InGaSeTe, 2D form, two layers, parallel, Se over Te
functional: PBE+D3(BJ)
a-axis lattice constant: 4.035 Å
average nearest-neighbor distance: 2.638 Å
z$_{max}$ − z$_{min}$ of the atomic positions: 14.36 Å
spacing d between monolayer centers in the bilayer: 9.107 Å

trigonal TaWN [#156], 3 + 3 superlattice
functional: DFT-LDA
formation energy from the elements: -0.69 eV per atom